First-principles data

crystal & functional & remark & thermochemical threshold E$_{th}$(0 K) [eV] \\
\hline
the gas-phase dissociative ionization e⁻ + ZrCl2(NMe2) → ZrCl2 + NMe2⁺ + 2 e⁻ & ωB97M-V//ωB97X-D3(BJ) & not checked against measurements; a ground state's spin is unsure; the ion is taken intact, though it has a lower isomer & 12.91 \\
the gas-phase dissociative electron attachment e⁻ + NbI → Nb + I⁻ & r2SCAN-D4//ωB97X-D3(BJ) & not checked against measurements & 0.17 \\
electron-impact ion-pair formation of Cr⁺ and F⁻ from gas-phase CrF & r2SCAN-D4//ωB97X-D3(BJ) & not checked against measurements & 9.05 \\
the gas-phase ion-pair formation e⁻ + Al(CH2SiMe3)Cl2 → AlCl2⁻ + CH2SiMe3⁺ (rearranged) + e⁻ & r2SCAN-D4//ωB97X-D3(BJ) & not checked against measurements & 7.86 \\
gas-phase dissociative electron attachment e⁻ + InH2Et → InH2⁻ + C2H5 & ωB97M-V//ωB97X-D3(BJ) & not checked against measurements & 1.15 \\
gas-phase dissociative ionization e⁻ + HfCp2Br → HfCpBr⁺ + Cp + 2 e⁻ & PBE0-D3(BJ)//ωB97X-D3(BJ) & not checked against measurements & 10.96 \\
the gas-phase dissociative electron attachment e⁻ + BFBr2 → BFBr + Br⁻ & B2GP-PLYP-D3(BJ)//ωB97X-D3(BJ) & not checked against measurements & 1.01 \\
reaction GeF$_4$(NH$_3$)(g) + e⁻ → GeF$_4$⁻(g) + NH$_3$⁺(g) + e⁻ & B2GP-PLYP-D3(BJ)//ωB97X-D3(BJ) & not checked against measurements & 9.38 \\